Simulation summary

r²SCAN gives the (100) tetragonal MgY₄In₃ surface (space group I4/mmm, #139) (13.1 Å thick) an average nearest-neighbor distance ⟨dNN⟩ of 3.222 Å, a slab thickness between the outermost nuclei of 10.92 Å and a shortest nearest-neighbor distance of 3.185 Å.